Crystal; Symmetry; System; Theory; Remark; Result
Si(CH3)3* dissociation into Si(CH3)2* and CH3* on Co(0001); -; -; harmonic transition-state theory on RPBE//rev-vdW-DF2; -; "log10(k_1/s⁻¹), forward step, T = 200 °C 5.8; log10(k_1/s⁻¹), forward step, T = 300 °C 6.9; log10(k_1/s⁻¹), forward step, T = 400 °C 7.6; log10(k_rev/s⁻¹) at 300 °C, per site at unit coverages 7.4"
tantalum monophosphide (TaP); I41md, no. 109; freestanding 1.14 nm (001) film, 8 atomic layers thick, inequivalent surfaces, Ta-terminated top covered by an ordered oxygen overlayer at 9 atoms nm⁻², T = 300 K, current ∥ the less conductive in-plane ⟨100⟩ axis; PBEsol + non-self-consistent spin-orbit coupling on rescaled r2SCAN geometries; not checked against measurements; "Sharvin conductance per width G_Sh/W at a Fermi-level offset of -0.2 eV 6.03 G₀/nm; Sharvin conductance per width G_Sh/W at a Fermi-level offset of -0.1 eV 5.32 G₀/nm; Sharvin conductance per width G_Sh/W at a Fermi-level offset of +0.1 eV 3.75 G₀/nm; Sharvin conductance per width G_Sh/W at a Fermi-level offset of +0.2 eV 3.40 G₀/nm"
amorphous indium gallium zinc oxide with an atomic ratio of In:Ga:Zn = 5:1:3; -; "O atom (bonded to 2 In and 2 Zn; 3.54 Å from the defect) at interstitial H (charge +1; as a hydroxyl; nearest metals Zn at 2.4 Å, Ga at 2.4 Å, In at 2.4 Å, In at 2.5 Å and Zn at 2.6 Å)"; LAK on r2SCAN geometries; "such values missed their lab check; a learned potential made the glass"; ¹⁷O quadrupolar coupling constant C_Q 1.87 MHz
first transition state for Si-Ge bond cleavage by F⁻ in the SiGe cluster model SiH2(GeH3)-GeH3 in water; -; "2 further explicit waters, etchant at 1 mol/L, associative path; at this point: Si-F forms"; ωB97M-V/SMD//B3LYP-D4; -; "Wiberg bond index (WBI) for the Si-Ge bond to the departing group 0.98; IAO-derived charge of the silicon center 0.42 e; IAO-derived partial atomic charge on the Ge being displaced 0.22 e; bond order (Wiberg) of the nascent Si–F bond 0.11"
otherwise uncovered silicon (001) surface with 2×1 periodicity; -; "reaction SiH2Cl* → SiH2* + Cl* (decomposition of an adsorbed fragment; the group's Cl moves to a surface Si atom that is three or more bonds from its site, and its Si atom bonds to a surface Si atom that is two bonds from its site) at the two atoms of one dimer (Si-SiH2Cl and Si-Cl), A = 2.36 nm² per surface cell"; r2SCAN+rVV10; "not checked against measurements; a state with two lone dangling bonds may have a lower, spin-polarized form; the reference surface relaxed to a lower form"; reaction energy ΔE -0.61 eV
amorphous indium gallium zinc oxide with an atomic ratio of In:Ga:Zn = 3:2:1; -; "Zn atom (bonded to 4 O; 2.55 Å from the defect) at interstitial H (charge +1; as a hydroxyl; nearest metals In at 2.5 Å, Zn at 2.5 Å, Zn at 2.8 Å, In at 2.9 Å and In at 3.0 Å)"; HSE06 on r2SCAN geometries; "such values missed their lab check; a learned potential made the glass"; C_Q(⁶⁷Zn) 17.8 MHz
AlH2(N(CH3)3)* → AlH2* + N(CH3)3* on the Al-terminated Ni2Al3(10-11) surface; -; -; rev-vdW-DF2; this method puts whole depositions too far uphill; reaction energy for separately adsorbed reactants and products -0.08 eV
Be-doped Si (Fd-3m, 3.12 at.% substitutional Be, 1.5×10²¹ cm⁻³); -; periodic dopants in the neutral charge state, lattice vectors of the r2SCAN-relaxed undoped host, spin-orbit effects omitted; LAK on r2SCAN geometries; not checked against measurements; dopant scattering strength for holes 0.32 eV from the band edge at scattering vector 0.82 Å⁻¹, as rms matrix element times cell volume 130 eV Å³
4H-carborundum; P63mc, no. 186; (S_{C} + S_{C}) complex, 4H polytype, charge +1, Cs symmetry, atom: the defect's S, with 4 Si as neighbours; r2SCAN; -; "single-atom spring constant k_max along the stiffest direction with all other atoms clamped 20.4 eV/Å²; intermediate principal value of the onsite force-constant tensor Φ_ii (all other atoms clamped) 19.1 eV/Å²; self-force constant along the softest principal axis with the rest of the lattice frozen 17.0 eV/Å²"
disilicon dinitride oxide (Si2N2O); Cmc21, no. 36; (P_{Si} + C_{N}) complex, charge -1, spin 1/2, about C1 symmetry, nucleus: N with 2 Si at 1.72 to 1.73 Å and 1 P at 1.74 Å, 1.74 Å from the atom with the most spin; PBEsol on HSE06 geometries; this charge is never the stable one; "isotropic ¹⁴N hfcc 26.8 MHz; nitrogen-14 anisotropic hyperfine parameter (A∥ − a)/2 1.53 MHz; C_Q(¹⁴N) -2.79 MHz; atomic spin population (Voronoi partitioning) 0.043 electrons"
the gas-phase abstraction Al(CH3CH(CH3)O)(CH3)2 + Cl → Al(CH3CH(CH3)O)(CH2)(CH3) + HCl; -; -; PBE0-D3(BJ)//ωB97X-D3(BJ); "the same calculation in ωB97M-V missed its lab check on activation energies; the saddle lies below the separated products"; activation enthalpy ΔH‡ at 298 K for the doublet pathway from isolated reactants -48.0 kJ/mol
amorphous In-Zn oxide (In:Zn = 1:1); -; "O atom (bonded to 4 In; to 3 In without the defect; 3.46 Å from the defect) at interstitial H (charge +1; as a hydroxyl; nearest metals Zn at 2.5 Å, Zn at 2.6 Å, Zn at 2.6 Å, In at 2.6 Å and In at 2.8 Å)"; LAK on r2SCAN geometries; "such values missed their lab check; a learned potential made the glass"; ¹⁷O quadrupolar coupling constant C_Q -2.37 MHz